DFT results

[WC] CuZrO3 in R3 (remark: not the ground state): theoretical electronic band gap = 0.0 eV